Calculated properties

Zr(NEtMe)4 adsorbed on bare Co(0001), coverage 0.68 × 10¹⁴ cm⁻², molecular state
functional: r2SCAN+rVV10
remark: this method missed its lab check
adsorption energy E<sub>ads</sub> (negative = exothermic): -2.60 eV

sublimation of 2 PbBr<sub>2</sub>(s) to Pb<sub>2</sub>Br<sub>4</sub>(g), chain structure, space group Pnma, 4 formula units per primitive cell
functional: r2SCAN-D4//rev-vdW-DF2
remark: the same calculation in rev-vdW-DF2 missed its lab check on differences between like compounds
static sublimation energy without vibrational contributions: 214.0 kJ mol⁻¹
sublimation enthalpy ΔH<sub>sub</sub> at 298 K: 209.2 kJ mol⁻¹

amorphous In-Ga-Zn oxide (In:Ga:Zn = 2:1:2), Zn atom (neighbours O at 1.95, 2.00, 2.00 and 2.02 Å; nearest metal In at 3.08 Å), defect-free, quenched sample 3
functional: r²SCAN
remark: not checked against measurements; a learned potential made the glass
initial-state ΔBE(Zn 1s) vs. the Zn mean in the defect-free film: 0.25 eV

amorphous Si3N4 with 4.3 NH2 and 4.3 NH per nm², reaction N-H* + Hf(NEtMe)4 → N-Hf(NEtMe)3* + HNEtMe (Hf(NEtMe)4 = tetrakis(ethylmethylamido)hafnium) at a full inhibitor layer of acetic acid (bound by AcOH + NH2* → C2H3O2* + NH3; 4.3 per nm²), 1.16 nm² cell
functional: optB88-vdW//r2SCAN+rVV10
remark: not checked against measurements; crowded by its periodic images; its edge-sharing tetrahedra may be unusually reactive; one patch of a glass that a learned potential made; the slab has a lower form
activation energy E<sub>a</sub> referenced to the adsorbed state: 1.94 eV

zero-bias junction of FE Hf<sub>0.5</sub>Zr<sub>0.5</sub>O<sub>2</sub>(001) (Pca2_1) with Ti-terminated TiC(111) on both sides, 8 cation planes thick, ordered alloy, rock-salt TiC strained to fit the film, abrupt single-domain model, polarization counted from cubic fluorite, at the interface that the polarization points away from
functional: r2SCAN+rVV10
remark: not checked against measurements; the film became distorted at an interface
2D density of O(film)···Ti(electrode) close contacts: 22.7 per nm²
shortest contact distance between film O and electrode Ti atoms: 2.09 Å
average length of interfacial contacts between O atoms of the film and Ti atoms of the electrode: 2.17 Å
2D density of Hf(film)···Ti(electrode) close contacts: 11.4 per nm²
shortest contact distance between film Hf and electrode Ti atoms: 2.95 Å
average length of interfacial contacts between Hf atoms of the film and Ti atoms of the electrode: 3.37 Å

gas-phase dissociation HCOOMe⁻ (in loosely held pieces) → O2CH⁻ + CH3, parent molecule: methyl formate
functional: ωB97M-V//ωB97X-D3(BJ)
remark: not checked against measurements; the ion is at best metastable
E<sub>diss</sub> at 0 K: 0.16 eV

gas-phase dissociation Ga(SiMe3)Cl2 → GaCl2 + SiMe3
functional: PBE0-D3(BJ)//ωB97X-D3(BJ)
remark: not checked against measurements
BDE(0 K): 3.06 eV

scission of the Si-N bond of Si(OH)<sub>2</sub>F-NHSiH<sub>3</sub> (a Si3N4 model cluster) by HF<sub>2</sub>⁻ in aqueous solution, with 3 extra explicit water molecules and 1 M etchant, via an associative route
functional: ωB97M-V/SMD//B3LYP-D4
remark: this method missed its lab check; ωB97M-V's Si-N barriers are far below those from measured etch rates
maximum Gibbs energy rise from the reactants or any minimum to a later transition state at 25 °C: 35.9 kJ mol⁻¹
log10 of the pseudo-first-order Eyring rate constant per bond in s⁻¹ at 25 °C and 1 mol/L etchant: 6.5
log_10 of the per-bond second-order Eyring rate constant (M⁻¹ s⁻¹) at 25 °C in the dilute limit: 6.5

reaction MoO(PhEt)* → MoO* + PhEt* on Mo(321), PhEt: ethylbenzene
functional: harmonic transition-state theory on RPBE//rev-vdW-DF2
log10(k<sub>f</sub>/s⁻¹) at 200 °C: 6.6
log10(k<sub>f</sub>/s⁻¹) at 300 °C: 7.7
log10(k<sub>f</sub>/s⁻¹) at 400 °C: 8.4
log10 of the site-normalized backward rate constant in s⁻¹ at unit coverages, 300 °C: 6.3

Fe(CO)<sub>4</sub>(OH<sub>2</sub>)(g) dissociating to Fe(CO)<sub>3</sub>(OH<sub>2</sub>)(g) and CO(g)
functional: ωB97M-V//ωB97X-D3(BJ)
remark: not checked against measurements; the double hybrid and the other functionals disagree
BDE(0 K): 0.85 eV

Au vacancy on Al-terminated fluorite AuAl2(111), ideal surface with the energetically preferred termination
functional: r2SCAN + transition-state theory with r2SCAN vibrations
remark: this method missed its lab check on pure metals' adatoms; its lowest form is Al vacancy plus Al on Au's site; a lower path may exist; this ideal face wouldn't be stable in equilibrium
log10 of the defect diffusion coefficient in cm²/s at 300 °C: -13.6
log₁₀ δD (surface mass transport, cm³/s, 100 °C, stoichiometric): -41.8
log₁₀ δD (surface mass transport, cm³/s, 300 °C, stoichiometric): -29.5
log₁₀ δD (surface mass transport, cm³/s, 400 °C, stoichiometric): -26.1

c-boron monoarsenide, zirconium-for-boron substitution, q = +1, Zr relaxed off-site, no electron–phonon scattering, defect density 1e20 cm⁻³
functional: HSE06 (partly with r2SCAN force constants) + T-matrix and Boltzmann transport
remark: the same calculation in r2SCAN missed its lab check on dopants that give free carriers; from a small supercell, whose images affect the defect strongly
200 K lattice thermal conductivity: 143 W m⁻¹ K⁻¹
400 K lattice thermal conductivity: 86.2 W m⁻¹ K⁻¹
600 K lattice thermal conductivity: 68.9 W m⁻¹ K⁻¹

the gas-phase reaction CH3CHNH → CH3CN + H2
functional: ωB97M-V//PBE0-D3(BJ)
remark: this method missed its lab check on main-group barriers
transition-state enthalpy relative to reactants at 298 K, one step: 388.0 kJ mol⁻¹

the gas-phase reaction SiMe3(tBu) → SiHMe3 + Me2C=CH2
functional: transition-state theory on PBE0-D3(BJ)
remark: not checked against measurements
decadic logarithm of k∞ in s⁻¹ at a temperature of 200 °C: -27.0
decadic logarithm of k∞ in s⁻¹ at a temperature of 300 °C: -19.9
decadic logarithm of k∞ in s⁻¹ at a temperature of 400 °C: -14.9

amorphous In-Ga-Zn oxide (In:Ga:Zn = 1:3:2), O atom (neighbours Ga at 1.83 Å (which has 4 O), Zn at 1.97 Å (4 O), In at 2.16 Å (4 O); 4.45 Å from the defect) at an O vacancy holding one H (charge 0; as H on metal; the missing O was bonded to 1 In, 1 Ga and 2 Zn; nearest metals Ga at 1.6 Å, Zn at 1.9 Å, In at 2.6 Å, Zn at 2.6 Å and Zn at 3.6 Å)
functional: HSE06 on r2SCAN geometries
remark: not checked against measurements; a learned potential made the glass; it may ionize in a larger cell; this form is never the stable one in HSE06
Fermi contact coupling A<sub>iso</sub> of ¹⁷O: -84.0 MHz
oxygen-17 principal hyperfine parameter A of smallest magnitude: -73.0 MHz
¹⁷O hyperfine tensor eigenvalue of second-largest magnitude: -73.0 MHz
principal value of A(¹⁷O) with the largest magnitude: -106 MHz

W (110), bare, reaction Mo(MeCp)(CO)2(NO) → O* + C8H7MoNO2* (Mo(MeCp)(CO)2(NO) = dicarbonyl(methylcyclopentadienyl)(nitrosyl)molybdenum) at a full inhibitor layer of butanethiol (bound by BuSH → C4H9* + S* + ½ H2; 2.7 per nm²), 1.48 nm² periodic slab, gas held at 10 Pa
functional: transition-state theory on r2SCAN+rVV10
remark: not checked against measurements; from a constrained structure, not a true saddle; its electronic state is in doubt; the inhibitors move aside, over an unknown barrier; the top may be a constrained point on the way into the layer; with estimated vibrations
E<sub>a</sub>(from adsorbed state, 250 °C) in the Arrhenius rate law: 1.06 eV
log₁₀ of the Arrhenius prefactor for the surface reaction starting from the adsorbed state, in s⁻¹, at 250 °C: 12.1
log10(k/s⁻¹) from the adsorbed state at 250 °C: 1.8
log10 k<sub>r</sub> (reverse reaction, k<sub>r</sub> in s⁻¹) at 250 °C: -33.1
decadic logarithm of the reaction probability per incident molecule at 250 °C: -9.5